Computed values

With r²SCAN+rVV10, we obtain for the (110) surface of Ag2Ga2TeSe3 (C2) (ending in Se over Ga and, on the other side, ending in Ag over Se) a mean specific surface energy of 0.49 J/m² and an isotropic part of the mean tensile surface stress of -0.1 N/m.

Calculations on Co7NiSi16(100) (#225) (8 Si termination above 4 Co and, on the other side, Co3Ni termination above 8 Si) with r2SCAN meta-GGA yield a mean specific surface energy of 2.56 J/m² and an isotropic part of the mean tensile surface stress of 1.7 N/m.

With r2SCAN meta-GGA, we obtain for OSc6Sn2(111) (#225) (O termination above Sc3Sn and, on the other side, Sc3Sn termination above Sc3Sn) a mean specific surface energy of 1.00 J/m² and an isotropic part of the mean tensile surface stress of 0.4 N/m.

With r2SCAN meta-GGA, we obtain for Cr2MnSe4(100) (#12) (a half-occupied layer of Mn termination above 2 Se) a mean specific surface energy of 0.55 J/m² and an isotropic part of the mean tensile surface stress of -0.1 N/m.

Calculations on the (0001) surface of Ba5Ga2Al3Sn (P-6m2) (ending in half a plane of Ba over BaGa and, on the other side, ending in half a plane of Ba over BaSn) with r2SCAN meta-GGA yield a mean specific surface energy of 0.52 J/m² and an isotropic part of the mean tensile surface stress of 0.7 N/m.

Calculations on GaMn5Se8(110) (#216) (MnSe2 termination above MnSe2 and, on the other side, Mn3GaSe4 termination above MnSe2) with r2SCAN meta-GGA yield a mean specific surface energy of 0.51 J/m² and an isotropic part of the mean tensile surface stress of 0.5 N/m.

With r²SCAN+rVV10, we obtain for Hg4MgTe5(001) (#119) (a half-occupied layer of Hg termination above Te, Hg, Te, Hg, Te and Mg and, on the other side, a half-occupied layer of Hg termination above Te, Hg, Te and Mg) a mean specific surface energy of 0.23 J/m² and an isotropic part of the mean tensile surface stress of 0.3 N/m.

Calculations on Ag3Ga2InSe6(105) (#82) (Se termination above Ga, Se and InSe and, on the other side, Ag termination above Se) with r²SCAN+rVV10 yield a mean specific surface energy of 0.50 J/m² and an isotropic part of the mean tensile surface stress of 0.3 N/m.

With r2SCAN meta-GGA, we obtain for the (111) surface of TbPt4In (F-43m) (ending in half a plane of In over Pt and, on the other side, ending in half a plane of In over 3 Pt) a mean specific surface energy of 1.40 J/m² and an isotropic part of the mean tensile surface stress of 1.8 N/m.

Calculations on CCr2Ge MAX phase(0001) (Ge termination above Cr and, on the other side, Cr termination above C) with r2SCAN meta-GGA yield a mean specific surface energy of 1.87 J/m² and an isotropic part of the mean tensile surface stress of 1.7 N/m.

Calculations on Heusler Co2GeZn(111) (Co termination above Ge and, on the other side, Zn termination above Co) with r2SCAN meta-GGA yield a mean specific surface energy of 1.89 J/m² and an isotropic part of the mean tensile surface stress of 1.8 N/m.

With r2SCAN meta-GGA, we obtain for the (001) surface of Pd5AlSi (P4/mmm) (ending in 2 Pd over Si and, on the other side, ending in PdAl over 2 Pd) a mean specific surface energy of 1.53 J/m² and an isotropic part of the mean tensile surface stress of 2.3 N/m.

With r2SCAN meta-GGA, we obtain for Mg11PdY(021) (#12) (YMg4 termination above Mg and, on the other side, Mg termination above Mg and Mg3Pd) a mean specific surface energy of 0.85 J/m² and an isotropic part of the mean tensile surface stress of 0.7 N/m.

Calculations on Ga2InSc(100) (#123) (ScGa termination above InGa and, on the other side, InGa termination above ScGa) with r2SCAN meta-GGA yield a mean specific surface energy of 0.90 J/m² and an isotropic part of the mean tensile surface stress of 2.2 N/m.

Calculations on P4VW(10-1) (#8) (P termination above P and W and, on the other side, P termination above P and V) with r2SCAN meta-GGA yield a mean specific surface energy of 1.33 J/m² and an isotropic part of the mean tensile surface stress of 1.7 N/m.

Calculations on the (01-18) surface of CdGaSbSe (R3m) (ending in CdGaSb over Se and, on the other side, ending in Se over CdGaSb) with r²SCAN+rVV10 yield a mean specific surface energy of 0.56 J/m² and an isotropic part of the mean tensile surface stress of 0.4 N/m.

With r2SCAN meta-GGA, we obtain for Ni2Si(11-21) (#189) (2 Si termination above 2 Ni and, on the other side, Si termination above Ni) a mean specific surface energy of 1.93 J/m² and an isotropic part of the mean tensile surface stress of 2.6 N/m.

With r²SCAN+rVV10, we obtain for the (001) surface of Ag2Al2Te3Se (C2) (ending in Te over Al and, on the other side, ending in Ag over Te) a mean specific surface energy of 0.47 J/m² and an isotropic part of the mean tensile surface stress of 0.2 N/m.

Calculations on As6Ir7Mg4(110) (#229) (Mg2IrAs2 termination above 2 Ir and, on the other side, 2 Ir termination above 2 As) with r2SCAN meta-GGA yield a mean specific surface energy of 1.33 J/m² and an isotropic part of the mean tensile surface stress of 0.5 N/m.

Calculations on C15 LaNi2(111) (#227) (a half-occupied layer of La termination above Ni and, on the other side, a half-occupied layer of La termination above 3 Ni) with r2SCAN meta-GGA yield a mean specific surface energy of 1.08 J/m² and an isotropic part of the mean tensile surface stress of 2.4 N/m.

Calculations on hexagonal BaS3Ti(30-31) (#194) (BaS2 (out of BaS3) termination above Ti and, on the other side, BaS3 termination above Ti, S (out of BaS3) and Ti) with r2SCAN meta-GGA yield a mean specific surface energy of 0.38 J/m² and an isotropic part of the mean tensile surface stress of 0.6 N/m.

Calculations on Ba4Cu6O13Y2(011) (#47) (Ba termination above CuO2 (out of CuO3) and Y and, on the other side, O (out of CuO3) termination above Cu) with r2SCAN meta-GGA yield a mean specific surface energy of 1.16 J/m² and an isotropic part of the mean tensile surface stress of 0.8 N/m.

With r2SCAN meta-GGA, we obtain for CCaO5Te(010) (#61) (O termination above Ca and, on the other side, O termination above Te) a mean specific surface energy of 0.57 J/m², an offset of occupied surface levels above the VB edge of 0.45 eV, a surface LUMO depth below the bulk conduction band minimum of 0.72 eV and an isotropic part of the mean tensile surface stress of 0.8 N/m.

With r2SCAN meta-GGA, we obtain for C2PSe3Y6(100) (#12) (YCSe termination above Y and, on the other side, Y termination above PSe) a mean specific surface energy of 0.73 J/m² and an isotropic part of the mean tensile surface stress of 1.5 N/m.